Computed values

Ta₃N₂ (R3̄c) by r²SCAN -> basal-plane resistivity due to electron-phonon scattering at 300 K 49.34 micro-ohm cm, phonon contribution to the c-axis resistivity at 300 K 42.80 micro-ohm cm, electron-phonon coupling constant λ 0.781, electronic mean free path at T = 300 K 2.877 nm
ordered Mg₀.₄Zn₀.₆O (I4̄m2) by mBJ -> electron effective mass 0.41 m₀
Ba2AgSb (R3m) by sX-LDA -> calculated energy band gap 0.65 eV
NbYSe₄ (C2/c) by TPSS (remark: doubtful: it includes the strain energy of another functional's geometry) -> ΔEf -1.14 eV per atom
In4AlP4Sb (R3m) by PET-MAD-S 1.6 (machine-learned potential) -> bulk elastic modulus 62 GPa
BaNi2Pb2O7 (I4/mmm), on the lattice of BaNi2Sn2O7 by AM05 -> magnetic moment per atom 0.23 μ_B/atom
K₂Mg₂SbBi (P4mm) by PET-OMat-S (machine-learned potential) -> shear modulus (VRH average) 12.80 GPa, Hill-averaged Young's modulus 31.68 GPa, stiffness matrix element C11 46.71 GPa, stiffness matrix element C12 6.68 GPa, stiffness matrix element C13 11.48 GPa, stiffness matrix element C33 30.14 GPa
Hg₃MgS₂Se₂ (R3m) by r²SCAN -> ΔEf -0.56 eV per atom
AlB2-type NbB2 (P6/mmm) by r²SCAN -> DOS within ~0.4 eV of EF 0.336 states/eV per atom
BiIn₄ (P3̄m1), +0.8% uniaxial strain along [1-100] by HSE -> cell volume per atom 28.1 A^3/atom
NiSrSiGe₂ (Fmm2) by HSE12s -> DOS within ~0.4 eV of EF 0.274 states/eV per atom, mixing energy relative to SrNiSi₃ and SrNiGe₃ in the I4mm structure 14.72 meV atom⁻¹
AgNb₈ (I4/mmm), -1% biaxial strain in the (001) plane by PET-OMat-S (machine-learned potential) -> cell volume per atom 18.1 A^3/atom
InKCl₂ (R3̄m) by HSE -> calculated density 2.219 g/cm3, average nearest-neighbor distance ⟨dNN⟩ 2.875 Å, a-axis lattice constant 4.661 Å, c-axis lattice parameter 26.82 Å, average nearest-neighbor distance at the 2-coordinate In site 2.773 Å
YRhIn2 (Cmcm), -0.8% biaxial strain in the (100) plane by CHGNet 0.3.0 (machine-learned potential) (remark: without LO-TO splitting) -> top zone-centre optical mode 127 1/cm
TaRb₂FrO₄ (I4̄2m), +1% biaxial strain in the (001) plane by PET-MAD-S 1.6 (machine-learned potential) -> cell volume per atom 24.1 A^3/atom
IrCoTa₂Zr₂Si₄ (C222) by DFT-LDA -> magnetic moment per atom 0.07 μ_B/atom
trigonal BaSi2 (P-3m1) by HSE -> DOS within ~0.2 eV of EF 0.225 states/eV per atom, average band velocity magnitude at EF 6.258 10⁵ m/s
NbKS₂ (P6̄m2) by PET-MAD-S 1.6 (machine-learned potential) (remark: without LO-TO splitting) -> top zone-centre optical mode 399 1/cm
InNi₂La (R3̄m) by r²SCAN -> DOS within ~0.2 eV of EF 0.715 states/eV per atom, average band velocity magnitude at EF 4.088 10⁵ m/s, Drude plasma energy ħω_p averaged over directions 4.516 eV, Drude ħω_p (ab-plane component) 5.099 eV, ωp ∥ c 3.029 eV, direction-averaged ρλ 12.23 10⁻¹⁶ Ω m²
Y2NaAgS4 (Pm) by r²SCAN -> cell volume per atom 23.6 A^3/atom
Mg₂SiO₄ (Fd3̄m), +1.5% uniaxial strain along [111] by PET-MAD-S 1.6 (machine-learned potential) -> E_strain 2.186 meV atom⁻¹, tension-positive uniaxial stress 4.946 GPa
AlGa₂N₃ (I4̄m2) by PBEsol on HSE06 bands with spin–orbit coupling -> directionally averaged electron mobility at 300 K 1344 cm2/V·s, basal-plane electron mobility at 300 K 1342 cm2/V·s, mobility of electrons parallel to the c axis at T = 300 K 1347 cm2/V·s, mean mobility of electrons parallel to the strained plane at T = 300 K 1345 cm2/V·s, electron mobility perpendicular to the strained plane at 300 K 1342 cm2/V·s, hole mobility μh at 300 K (averaged over directions) 78.72 cm2/V·s
3R delafossite CuYO₂, +1% biaxial strain in the (11-20) plane by WC -> cell volume per atom 15.3 A^3/atom
GeCu₂O₄ (Fddd), +2% biaxial strain in the (110) plane by HSE -> cell volume per atom 11.2 A^3/atom